DFT results

r2SCAN gives Au5Pt4 in I4/mmm, no. 139 a computed band gap of 0.00 eV.
r2SCAN+rVV10 predicts that the BiIn2As (1 0 2) surface in I-42d, no. 122 has a surface energy of 0.53 J/m².
r2SCAN, from the optical spectrum gives NiHoO3 perovskite in Pnma, no. 62 a plasma energy of the free electrons of 2.35 eV.
r2SCAN+rVV10 predicts that La4O4Se3 in Amm2 has a density of 6.19 g/cm³, an energy above competing phases of -36 meV/atom and a cohesive energy of 6.47 eV/atom. As measured, it has a density of 6.19 g/cm³ (single crystal, directly measured density).
AMSET (on r2SCAN's bands) predicts that scheelite-type BaWO4 in I41/a has a mobility of electrons in the photodiode of 1.8 cm²/(V s) and a mobility of holes in the photodiode of 0.9 cm²/(V s).
r2SCAN+rVV10 gives SnHgRb2Se4 in I-42m, no. 121 a density of 5.58 g/cm³, an energy above competing phases of -22 meV/atom and a cohesive energy of 2.97 eV/atom.
r2SCAN+rVV10 predicts that CsNb2S4 in Pnnm has a spin polarisation of the current, negative for the minority spin of 0.00 %, a root-mean-square Fermi velocity of 3.32 10⁵ m/s, a lowest plasma frequency of any direction of 0.16 eV, a resistivity times mean free path of 37.9 10⁻¹⁶ Ω m², a resistivity times mean free path, along the best axis of 23.3 10⁻¹⁶ Ω m² and a plasma frequency along a of 2.68 eV.
r2SCAN gives Ba3Co2O9 in R-3c a largest atomic moment of 1.50 μB, a magnetisation of 0.00 T and a lead of parallel spins over the best other order of -43 meV per magnetic atom.